Computed values

[PET-OMat-S (machine-learned potential)] tetragonal SrMgLiSi2 [P42/mmc], using the SrMgZnSi2 cell parameters: K_0 = 48 GPa
[r2SCAN meta-GGA] hexagonal iron(II) sulfide [P-6m2] (remark: not the ground state; doubtful): K_0 = 95 GPa [experiment: FeS (troilite, P-62c): bulk modulus = 82 GPa (single crystal, 298 K, DAC XRD compression)]
[r2SCAN meta-GGA] tetragonal Ni9ZnBi2 [P4/mmm]: K_0 = 165 GPa
[optPBE-vdW] tetragonal Zr2WAl [P4/mmm], using the Ti2WAl cell parameters: K_0 = 233 GPa
[PET-OMAD-S (machine-learned potential)] monoclinic Y3Pd2Hg4 [C2/m]: K_0 = 81 GPa
[HSE06 hybrid DFT] rhombohedral Hf4AuCu2Ga [R-3m]: K_0 = 136 GPa
[MACE-MPA-0 (machine-learned potential)] tetragonal SrCoCdGa2 [P4/mmm]: K_0 = 63 GPa
[r2SCAN+rVV10] SiSb4Te7 [P-3m1]: K_0 = 32 GPa